Calculated properties

1. TiSi<sub>2</sub> (Fddd, orthorhombic), random distribution of Pd on the Ti sublattice, 11.9 per 100 lattice sites, or 36% of the Ti sites: r²SCAN on PBEsol geometries g(E<sub>F</sub>), electronic density of states per atom at the Fermi level 0.33 states/(eV atom)
2. Pt (Fm-3m), free-standing 1.13 nm thick (111) film, 5 atomic layers, with 7.5 Cl atoms/nm² adsorbed in an ordered layer on the top face: PBEsol DOS at E<sub>F</sub> per conductor atom 2.21 states/(eV atom)
3. TaN (Fm-3m, cubic), unsupported (100) film with a thickness of 1.32 nm, made, 6 atomic layers: PBEsol on rescaled r²SCAN geometries g(E<sub>F</sub>), electronic density of states per atom at the Fermi level 0.352 states/(eV atom)
4. CuAl<sub>2</sub> (I4/mcm, tetragonal), random distribution of Si on the Al sublattice, 2.9 per 100 lattice sites, or 4% of the Al sites: PBEsol g(E<sub>F</sub>), electronic density of states per atom at the Fermi level 0.32 states/(eV atom)
5. Al (Fm-3m, cubic), random distribution of Nb on the Al sublattice, 12.0 per 100 lattice sites: PBEsol g(E<sub>F</sub>), electronic density of states per atom at the Fermi level 0.46 states/(eV atom)
6. Re (P6<sub>3</sub>/mmc, hexagonal), free-standing [2-1-10] nanowire (d = 0.97 nm), 14 atoms per repeat: PBEsol + non-self-consistent spin-orbit coupling on rescaled r²SCAN geometries g(E<sub>F</sub>), electronic density of states per atom at the Fermi level 0.816 states/(eV atom)
7. Ru (P6<sub>3</sub>/mmc, hexagonal), unsupported (11-20) film with a thickness of 0.68 nm, made, 5 atomic layers, with 5 H atoms/nm² adsorbed in an ordered layer on the top face: RPBE on rescaled r²SCAN geometries (remark: functionals differ widely on its moments) DOS at E<sub>F</sub> per conductor atom 1.32 states/(eV atom)
8. OsAl (Pm-3m, cubic), unsupported (100) film with a thickness of 0.45 nm, made, 3 atomic layers, both faces Al-terminated: PBEsol on rescaled r²SCAN geometries (remark: the relaxation wasn't fully converged) g(E<sub>F</sub>), electronic density of states per atom at the Fermi level 0.470 states/(eV atom)
9. structurally amorphous Ru<sub>48</sub>W<sub>12</sub>N<sub>40</sub>, melt-quenched: r²SCAN on PBEsol geometries (remark: a learned potential made the glass) total DOS per atom at the Fermi energy 0.57 states/(eV atom)
10. ZrN (Fm-3m, cubic), unsupported (111) film with a thickness of 3.04 nm, made, 23 atomic layers, both faces Zr-terminated: r2SCAN (remark: magnetic here, unlike the bulk, perhaps spuriously; functionals differ widely on its moments) g(E<sub>F</sub>), electronic density of states per atom at the Fermi level 0.380 states/(eV atom)
11. WSi<sub>2</sub> (I4/mmm, tetragonal), free-standing [100] nanowire (d = 2.04 nm), 78 atoms per repeat, as W26Si52: PBEsol on rescaled r²SCAN geometries (remark: functionals differ widely on its moments; its moments gain little, and may vanish with more k-points) g(E<sub>F</sub>), electronic density of states per atom at the Fermi level 0.460 states/(eV atom)
12. Mo (Im-3m), free-standing 2.9 nm thick (110) film, 13 atomic layers, with 7.1 F atoms/nm² adsorbed in an ordered layer on the top face: r2SCAN DOS at E<sub>F</sub> per conductor atom 0.605 states/(eV atom)